First-principles data

crystal & space group & theory & result \\
\hline
Bi$_6$AgIr & C2/m, monoclinic & r²SCAN+rVV10 & Ir-5d N(E$_F$) per eV per Ir atom 0.55; Ag-4d N(E$_F$) per eV per Ag atom 0.12; Bi-6s N(E$_F$) per eV per Bi atom 0.055; Bi-6p N(E$_F$) per eV per Bi atom 0.39 \\
LaCa$_4$S$_5$ & I4/mmm, tetragonal & r2SCAN & Ca-3d N(E$_F$) per eV per Ca atom 0.11; La-5d N(E$_F$) per eV per La atom 0.80; La-4f N(E$_F$) per eV per La atom 0.11; S-3p N(E$_F$) per eV per S atom 0.020 \\
GaPt$_6$Co & P4/mmm, tetragonal & r2SCAN & Co-3d N(E$_F$) per eV per Co atom 0.48; Pt-5d N(E$_F$) per eV per Pt atom 0.84; Ga-4s N(E$_F$) per eV per Ga atom 0.066; Ga-4p N(E$_F$) per eV per Ga atom 0.10 \\
Al$_2$Ga$_2$Zn & Ibam, orthorhombic & r2SCAN & Zn-3d N(E$_F$) per eV per Zn atom 0.009; Ga-4s N(E$_F$) per eV per Ga atom 0.069; Ga-4p N(E$_F$) per eV per Ga atom 0.28; Al-3p N(E$_F$) per eV per Al atom 0.23 \\
Zn$_6$Cu$_8$Rh & R$\bar{3}$, rhombohedral & r2SCAN & Rh-4d N(E$_F$) per eV per Rh atom 0.62; Cu-3d N(E$_F$) per eV per Cu atom 0.10; Zn-3d N(E$_F$) per eV per Zn atom 0.010 \\
SnMgCa$_2$ & Fm$\bar{3}$m, cubic & r2SCAN & Ca-3d N(E$_F$) per eV per Ca atom 0.44; Sn-5s N(E$_F$) per eV per Sn atom 0.028; Sn-5p N(E$_F$) per eV per Sn atom 0.080 \\
Mg5IrAg & P4/mmm & r2SCAN & Ir-5d N(E$_F$) per eV per Ir atom 0.36; Ag-4d N(E$_F$) per eV per Ag atom 0.022 \\
La$_6$CP$_2$Se$_3$ & C2/m, monoclinic & r²SCAN+rVV10 & La-5d N(E$_F$) per eV per La atom 0.55; La-4f N(E$_F$) per eV per La atom 0.068; C-2p N(E$_F$) per eV per C atom 0.088; P-3p N(E$_F$) per eV per P atom 0.063; Se-4p N(E$_F$) per eV per Se atom 0.057 \\
Co$_5$Mo & P$\bar{6}$2m, hexagonal & r2SCAN & Mo-4d N(E$_F$) per eV per Mo atom 0.74; Co-3d N(E$_F$) per eV per Co atom 0.88 \\
InTlHf$_4$C$_2$ & P$\bar{6}$m2, hexagonal & r2SCAN & Hf-5d N(E$_F$) per eV per Hf atom 0.36; Tl-6s N(E$_F$) per eV per Tl atom 0.030; Tl-6p N(E$_F$) per eV per Tl atom 0.11; In-5s N(E$_F$) per eV per In atom 0.029; In-5p N(E$_F$) per eV per In atom 0.11; C-2p N(E$_F$) per eV per C atom 0.029 \\
Pd4SiAs & Pnma & r2SCAN & Pd-4d N(E$_F$) per eV per Pd atom 0.25; Si-3p N(E$_F$) per eV per Si atom 0.26; As-4s N(E$_F$) per eV per As atom 0.13; As-4p N(E$_F$) per eV per As atom 0.52 \\
Ir$_4$CaB$_4$ & P4$_2$/n, tetragonal & r2SCAN & Ca-3d N(E$_F$) per eV per Ca atom 0.26; Ir-5d N(E$_F$) per eV per Ir atom 0.77; B-2p N(E$_F$) per eV per B atom 0.19 \\
Ga$_6$RhSr & P4/mmm, tetragonal & r2SCAN & Sr-4d N(E$_F$) per eV per Sr atom 0.32; Rh-4d N(E$_F$) per eV per Rh atom 0.36; Ga-4s N(E$_F$) per eV per Ga atom 0.036; Ga-4p N(E$_F$) per eV per Ga atom 0.27 \\
Al$_6$RhFe$_5$ & Cmmm, orthorhombic & r2SCAN & Fe-3d N(E$_F$) per eV per Fe atom 0.45; Rh-4d N(E$_F$) per eV per Rh atom 0.17; Al-3p N(E$_F$) per eV per Al atom 0.099 \\
Al$_2$GaAg$_2$ & R$\bar{3}$m, rhombohedral & r2SCAN & Ag-4d N(E$_F$) per eV per Ag atom 0.035; Ga-4s N(E$_F$) per eV per Ga atom 0.072; Ga-4p N(E$_F$) per eV per Ga atom 0.22; Al-3p N(E$_F$) per eV per Al atom 0.24 \\
Zr4NiCuP2 & Pm & r2SCAN & Zr-4d N(E$_F$) per eV per Zr atom 0.96; Ni-3d N(E$_F$) per eV per Ni atom 0.53; Cu-3d N(E$_F$) per eV per Cu atom 0.17; P-3p N(E$_F$) per eV per P atom 0.077 \\
Ga$_3$Rh$_4$Ge & P4/mmm, tetragonal & r2SCAN & Rh-4d N(E$_F$) per eV per Rh atom 0.43; Ga-4s N(E$_F$) per eV per Ga atom 0.089; Ga-4p N(E$_F$) per eV per Ga atom 0.13; Ge-4s N(E$_F$) per eV per Ge atom 0.10; Ge-4p N(E$_F$) per eV per Ge atom 0.18 \\
Ni$_3$Co & I4/mmm, tetragonal & r2SCAN & Co-3d N(E$_F$) per eV per Co atom 1.22; Ni-3d N(E$_F$) per eV per Ni atom 1.03 \\
PtLaRa$_2$O$_6$ & Fm$\bar{3}$m, cubic & r2SCAN & Ra-6d N(E$_F$) per eV per Ra atom 0.10; La-5d N(E$_F$) per eV per La atom 0.062; La-4f N(E$_F$) per eV per La atom 0.060; Pt-5d N(E$_F$) per eV per Pt atom 2.12; O-2p N(E$_F$) per eV per O atom 0.50 \\
ZrNi3As2 & C2/m & r2SCAN & Zr-4d N(E$_F$) per eV per Zr atom 0.77; Ni-3d N(E$_F$) per eV per Ni atom 0.55; As-4s N(E$_F$) per eV per As atom 0.022; As-4p N(E$_F$) per eV per As atom 0.19 \\
Mg3Zn2 & P42/mnm & r2SCAN & Zn-3d N(E$_F$) per eV per Zn atom 0.005 \\
TiNi4As2 & P42/mnm & r2SCAN & Ti-3d N(E$_F$) per eV per Ti atom 1.42; Ni-3d N(E$_F$) per eV per Ni atom 0.70; As-4s N(E$_F$) per eV per As atom 0.027; As-4p N(E$_F$) per eV per As atom 0.23 \\
CuPd$_2$MgH & P4/mmm, tetragonal & r2SCAN & Pd-4d N(E$_F$) per eV per Pd atom 0.067; Cu-3d N(E$_F$) per eV per Cu atom 0.052; H-1s N(E$_F$) per eV per H atom 0.027 \\
Pt$_4$Pd & Immm, orthorhombic & r2SCAN & Pd-4d N(E$_F$) per eV per Pd atom 1.34; Pt-5d N(E$_F$) per eV per Pt atom 1.58 \\
Sn$_3$AuRh$_4$La$_2$ & P$\bar{4}$m2, tetragonal & r2SCAN & La-5d N(E$_F$) per eV per La atom 0.56; La-4f N(E$_F$) per eV per La atom 0.084; Rh-4d N(E$_F$) per eV per Rh atom 0.46; Au-5d N(E$_F$) per eV per Au atom 0.13; Sn-5s N(E$_F$) per eV per Sn atom 0.062; Sn-5p N(E$_F$) per eV per Sn atom 0.37 \\
Ni$_4$Co$_3$V & I4/mmm, tetragonal & r2SCAN & V-3d N(E$_F$) per eV per V atom 0.92; Co-3d N(E$_F$) per eV per Co atom 0.78; Ni-3d N(E$_F$) per eV per Ni atom 0.41 \\
Rh$_2$ZrY$_2$ & Immm, orthorhombic & r2SCAN & Y-4d N(E$_F$) per eV per Y atom 0.77; Zr-4d N(E$_F$) per eV per Zr atom 1.39; Rh-4d N(E$_F$) per eV per Rh atom 0.40 \\
ordered Ta$_{0.25}$Nb$_{0.75}$Te$_2$ & P$\bar{6}$m2, hexagonal & r²SCAN+rVV10 & Ta-5d N(E$_F$) per eV per Ta atom 0.97; Nb-4d N(E$_F$) per eV per Nb atom 0.84; Te-5s N(E$_F$) per eV per Te atom 0.010; Te-5p N(E$_F$) per eV per Te atom 0.19 \\
Rh$_6$LaSiSb$_3$ & P$\bar{6}$m2, hexagonal & r2SCAN & La-5d N(E$_F$) per eV per La atom 0.40; La-4f N(E$_F$) per eV per La atom 0.073; Rh-4d N(E$_F$) per eV per Rh atom 0.70; Si-3p N(E$_F$) per eV per Si atom 0.23; Sb-5s N(E$_F$) per eV per Sb atom 0.040; Sb-5p N(E$_F$) per eV per Sb atom 0.32 \\
YRu4As12 & Im-3 & r2SCAN & Y-4d N(E$_F$) per eV per Y atom 0.12; Ru-4d N(E$_F$) per eV per Ru atom 0.41; As-4s N(E$_F$) per eV per As atom 0.011; As-4p N(E$_F$) per eV per As atom 0.37 \\
LaCaTe$_2$ & P4/mmm, tetragonal & r²SCAN+rVV10 & Ca-3d N(E$_F$) per eV per Ca atom 0.27; La-5d N(E$_F$) per eV per La atom 0.84; La-4f N(E$_F$) per eV per La atom 0.18; Te-5s N(E$_F$) per eV per Te atom 0.002; Te-5p N(E$_F$) per eV per Te atom 0.042 \\
ZnCu$_2$Ti & P4/mmm, tetragonal & r2SCAN & Ti-3d N(E$_F$) per eV per Ti atom 1.19; Cu-3d N(E$_F$) per eV per Cu atom 0.12; Zn-3d N(E$_F$) per eV per Zn atom 0.009 \\